Formula; Space group; System; Method; Remark; Result
4H-SiC; P63mc; Ag on Si's site, 4H polytype, charge +1, spin 1, on the hexagonal site of Si, about C1 symmetry, nucleus: Ag with 4 C at 2.12 to 2.15 Å, part of the defect, 2.14 Å from the atom with the most spin; PBEsol on HSE06 geometries; -; atomic spin population (Voronoi partitioning) 0.296 electrons
amorphous In-Ga mixed oxide with a molar In-to-Ga ratio of 1:1; -; "O atom (bonded to 2 In and 1 Ga; 2.70 Å from the defect) at interstitial H (charge -1; as H on metal; nearest metals In at 1.8 Å, Ga at 2.9 Å, Ga at 3.0 Å, Ga at 3.2 Å and Ga at 3.3 Å)"; LAK on r²SCAN geometries; "such values missed their lab check; a learned potential made the glass; usually not the lowest form at this charge"; oxygen-17 quadrupolar coupling C_Q 5.08 MHz
NiSi2; Fm-3m; dissolved V, rich limits set by the pure elements or spontaneous vacancies, ignoring other compounds; RPBE on r²SCAN geometries; "not checked against measurements; this route is in doubt"; "Q_int (equilibrium, Ni-rich, from the most stable site) 4.94 eV; Q_int (equilibrium, Si-rich, from the most stable site) 4.94 eV"
β-Si3N4(0001) with 6.0 NH2 and 6.0 NH per nm²; -; "band of the bend of NH bonded to two Si (mixed with the antisymmetric Si-N stretch of NH bonded to two Si; the 2nd highest in wavenumber of 3 such; one mode per cell) at the reacting site after the step N-H* + B2H6 → N-B2H5* + H2, 1.5 nm² cell"; r²SCAN+rVV10; "not checked against measurements; the product may have lower forms"; integrated IR absorption intensity per cell, polarised along the surface normal 11 km/mol
dissociation step *CCHCC → *CHC + *C2 on the (100) facet of Ir; -; -; optB88-vdW//rev-vdW-DF2; not checked against measurements; reaction energy E_rxn, non-interacting separate adsorbates 0.12 eV
reaction Rh(MeCp)(chd)* → Rh(MeCp)* + chd* on Rh(211) precovered with 11.2 H per nm²; -; 1.78 nm² cell, chd: 1,3-cyclohexadiene; harmonic transition-state theory on rev-vdW-DF2; "this method missed its lab check on clean surfaces' barriers; an adsorbate's ring lies on the surface, and has nearly left its metal; DFT didn't follow the whole path; an earlier saddle may be higher; may be too fast, as any rise to the separated fragments isn't counted"; "log10(k_1/s⁻¹), forward step, T = 200 °C 4.0; log10(k_1/s⁻¹), forward step, T = 300 °C 5.5; log10(k_1/s⁻¹), forward step, T = 400 °C 6.5"
HBr on a C54 TiSi2(131) surface terminated by both Si and Ti atoms (indexed with a < b < c); -; -; optB88-vdW//rev-vdW-DF2; "the same calculation in rev-vdW-DF2 missed its lab check; some starts fell apart, so it may be short-lived"; E_ads (negative if bound) -0.71 eV
alpha-quartz SiO2; #154; substitutional S on the O site neighboring an O vacancy, charge +1, spin 1/2, about C1 symmetry, nucleus: Si with 3 O at 1.61 to 1.62 Å and 1 S at 2.10 Å, 3.45 Å from the atom with the most spin; HSE06; "this charge is never the stable one; the isotropic part lacks core polarization"; "²⁹Si isotropic hyperfine coupling constant -31.7 MHz; b(²⁹Si) (A∥ = a + 2b) -2.21 MHz"
amorphous In-Zn mixed oxide with a molar In-to-Zn ratio of 1:2; -; "O atom (bonded to 1 In and 3 Zn; 2.26 Å from the defect) at an O vacancy holding two H (charge +2; as one H on metal and a hydroxyl; the missing O was bonded to 2 In and 2 Zn; nearest metals Zn at 1.9 Å, In at 2.4 Å, Zn at 2.7 Å, In at 2.7 Å and Zn at 3.1 Å)"; LAK on r²SCAN geometries; "such values missed their lab check; a learned potential made the glass"; oxygen-17 quadrupolar coupling C_Q -2.51 MHz
wurtzite AlN; #186; substitutional Ca on the Al site neighboring a N vacancy, N↑ − N↓ equivalent to 1 μB at q = -1 and 0 μB at q = -2; DD-r²SCAN; "a lower electronic state was found; such values missed their lab check"; emission FWHM at 0 K for hole capture in charge state -2 0.49 eV
theta-Al2O3; -; substitutional F on the O site, O site with Al coordination number 3 and average bond distance 1.79 Å, supercell moment 1 μB for charge 0, 0 μB for charge -1, metastable atomic arrangement for charge -1; DD-r²SCAN + one-dimensional multiphonon theory with HSE06 coupling; "one charge is never the lowest (negative U); near or past the s-wave limit, so it only shows fast capture; such values missed their lab check badly, and real capture can be far faster"; direct NMP electron capture cross section, 300 K, charge state 0 1.4e-13 cm²
Ni2Si; #62; free-standing 1.75 nm thick (001) film, atomic layers: 30, termination: Ni on Si (both faces), unrelaxed first interlayer spacing: 0.64 Å, temperature: 300 K, current direction: [010]; r²SCAN; not checked against measurements; "ballistic conductance per width G/W at -0.2 eV relative to the Fermi level 10.9 G₀/nm; ballistic conductance per width G/W at -0.1 eV relative to the Fermi level 11.7 G₀/nm; ballistic conductance per width G/W at +0.1 eV relative to the Fermi level 13.2 G₀/nm; ballistic conductance per width G/W at +0.2 eV relative to the Fermi level 15.1 G₀/nm"
gas-phase protolysis MoH(NH2)Cp2 + NH3 → Mo(NH2)2Cp2 + H2; -; -; PW6B95-D3(BJ)//ωB97X-D3(BJ); the same calculation in ωB97M-V missed its lab check on activation energies; singlet TS enthalpy relative to isolated reactants (T = 298 K) 190.2 kJ mol⁻¹
hydroxylated m-ZrO2(-111), 2.3 terminal OH, 2.3 bridging OH and 2.3 H2O nm⁻²; -; etch step HBr(g) → Br (on 1 Zr) + H (on 1 O) (HBr splitting its H-Br bond, starting over Zr and O), periodic slab with a lateral area of 1.33 nm²; RPBE//r²SCAN+rVV10; not checked against measurements; "activation energy E_a with respect to the adsorbed reactant state 0.11 eV; transition-state energy relative to the separated reactants 0.25 eV; ΔE‡_rev 1.01 eV; overall activation barrier ΔE‡ (largest uphill difference between any state and a subsequent one) 0.25 eV"
isolated Re atom on defective free-standing ML 1T-PtS2 (one V_S, upper S sublayer); -; as adsorbed, bottom-side approach; r²SCAN+rVV10; -; "Re Bader charge 0.84 e; m_Hirshfeld(Re) 3.63 Bohr magnetons; M_tot 5 Bohr magnetons; minimum Re–S distance 2.34 Å"
gas-phase conversion of AlH(CH3)I to AlHI2 via protonolysis by HI with release of CH4; -; -; transition-state theory with Eckart tunneling on ωB97M-V//ωB97X-D3(BJ); this method missed its lab check on rates; "decadic logarithm of the fraction of reactive collisions in the infinite-pressure limit at 100 °C -7.3; decadic logarithm of the fraction of reactive collisions in the infinite-pressure limit at 200 °C -6.7; decadic logarithm of the fraction of reactive collisions in the infinite-pressure limit at 300 °C -6.2; decadic logarithm of the fraction of reactive collisions in the infinite-pressure limit at 400 °C -5.8"